First-principles data

## monoclinic BLiO5Te (No. 14)
DD-RSH-CAM with spin-orbit coupling results
calculated E_gap: 6.11 eV

## rhombohedral AsKS2 (No. 148)
hybrid DFT (HSE06) results
calculated E_gap: 2.61 eV

## hexagonal boron trioxide (B2O3) (No. 174)
DFT (r2SCAN) results
calculated E_gap: 6.54 eV
observed: B2O3 (amorphous): optical gap = 7.2 eV

## tetragonal ordered Rb0.5K0.5Sn (No. 142)
hybrid DFT (HSE06) results
calculated E_gap: 1.31 eV

## Sr2Y2Cu5Al (R3m)
DFT (r2SCAN) results
calculated E_gap: 0.00 eV

## Lu2Ti3O7S2 (Pbcm)
hybrid DFT (HSE06) results
calculated E_gap: 1.87 eV

## Te4S5 (C2)
hybrid DFT (HSE06) results
calculated E_gap: 1.59 eV

## triclinic Ba16Bi7In7O48RaU (No. 1)
r²SCANh results
calculated E_gap: 1.74 eV

## rhombohedral La3O6Tl (No. 148)
HSEsol results
calculated E_gap: 3.80 eV

## orthorhombic CdCsLaTe3 (No. 63)
hybrid DFT (HSE06) results
calculated E_gap: 2.41 eV

## rhombohedral C18Nb6O2Zr13 (No. 166)
DFT (r2SCAN) results
calculated E_gap: 0.00 eV

## trigonal AsLi18N17Zr9 (No. 156)
hybrid DFT (HSE06) results
calculated E_gap: 2.28 eV

## orthorhombic As6O4Se5 (No. 31)
hybrid DFT (HSE06) results
calculated E_gap: 2.56 eV

## Sr16Sn7PoO32 (P2/m)
G0W0 with spin-orbit coupling results
calculated E_gap: 3.82 eV

## NiTa2O6 (P321)
r²SCANh results
calculated E_gap: 4.10 eV

## W2Ni15GaSb2 (R-3m)
DFT (r2SCAN) results
calculated E_gap: 0.00 eV